First-principles data

cleavage of the Si–N bond by aqueous F⁻ in the Si(CH$_3$)$_2$(NH$_2$)-NHSiH$_3$ cluster model of SiCN, 3 additional explicit H₂O, etchant at 1 mol L⁻¹, associative reaction path by PBE0-D3(BJ)/SMD//B3LYP-D4 (remark: this method missed its lab check; the change with temperature is unreliable; ωB97M-V's Si-N barriers are far below those from measured etch rates) → log₁₀(k$_{TST}$/s⁻¹) per bond (80 °C, [etchant] = 1 M) -2.9
the gas-phase dissociation InH2(OEt)⁺ → InH2⁺ + OEt by ωB97M-V//ωB97X-D3(BJ) (remark: not checked against measurements; a structure keeps a stray imaginary mode) → energy of dissociation at 0 K 1.34 eV
amorphous In-Ga-Zn oxide (In:Ga:Zn = 5:1:3), O atom (bonded to 3 In and 1 Zn at 2.09 to 2.30 Å), defect-free, quenched sample 2 by DFT (r2SCAN) (remark: such values missed their lab check; a learned potential made the glass) → electric quadrupole coupling constant C_Q of the O-17 nucleus 3.71 MHz, η$_Q$ 0.54
2-atom Mo cluster on bare β-Mo$_2$N(001), lowest-energy structure found, unreacted with the surface by DFT-PBEsol (remark: the same calculation in r2SCAN+rVV10 missed its lab check; rests on an intact structure that is metastable against reacting with the surface) → cluster binding energy per atom vs. separated adatoms on the surface (positive = bound) 0.29 eV, adatom detachment energy (one atom, final state an isolated adatom) 0.59 eV, formation energy per metal atom (reference: bulk metal) 1.96 eV, mean adsorption energy per atom relative to free atoms (positive = exothermic) 5.16 eV